Simulation summary

(001)-oriented polar orthorhombic Hf0.5Zr0.5O2 (space group Pca2_1) between short-circuited (110)-oriented molybdenum electrodes, film: ordered alloy of 8 cation planes, electrodes: bcc Mo strained to the film, interfaces: abrupt, single domain, P reference: cubic fluorite, added N at top interface: 1/2 per outermost cation, P direction: toward top interface by TASK on r²SCAN+rVV10 geometries (remark: not checked against measurements) => n-type Schottky barrier shift at the top interface with respect to the stoichiometric case 0.22 eV
the reaction CH3OH* → CH2OH* + H* on Mo(110) precovered with 3.6 PF3 per nm², 1.12 nm² cell by rev-vdW-DF2 => TS C···H distance (bond cleavage) 1.50 angstrom, magnitude of the TS imaginary frequency with the slab atoms held fixed 1088 1/cm, q_Bader(ads) at the TS -0.26 e, zero-point energy correction to the forward activation energy -0.18 eV